Q: What does LAK give for CrFeB8 in P2/m (+2.4% biaxial strain in the (001) plane, other dimensions held) (remark: doubtful: the average over energy may be far from the value at the Fermi level itself, and can even change the other way)?
A: The density of states within about 0.2 eV of the Fermi level is 0.092 states/eV per atom.

Q: What does rSCAN give for CaZn3O4 in Cm (remark: doubtful: it includes the strain energy of another functional's geometry)?
A: The formation energy is -1.97 eV per atom.